Zn2PtBr8 (space group C2/m)
functional: r2SCAN+rVV10
mean electron mass: 9.40 electron masses

Ir4La9RbO24 (space group I4/m)
functional: DFT-r2SCAN
mean electron mass: 2.00 electron masses